Calculations on Na4Pu3S8Sc in R-3m, rhombohedral with r2SCAN yield a magnetization of 0.48 T.